DFT results

We ran r2SCAN ΔSCF on r2SCAN+rVV10 geometries on a surface Ta atom (bonded to 10 Ta, and to Cl of the adsorbate; 0.1 Å above the adsorbate-free surface's top heavy atom; one of 9 alike) beside the adsorbed product of the step WCl4* → WCl3* + Cl* (earlier: WCl5 dissociates at its bond to Cl) on bare Ta(110) (coverage 0.81 per nm²) (remark: its lab check passed, but had no case like this; the product may have lower forms) and found that its binding energy of the Ta 4f7/2 photoemission line (zero at the Fermi level, calibrated using one measured line) is 22.04 eV, its Ta 4f7/2 binding energy shift relative to the substrate peak is 0.48 eV, its Ta 4f7/2 BE shift from the substrate line (initial-state part only) is 0.55 eV and its Ta 4f7/2 final-state shift vs. the substrate line is -0.07 eV.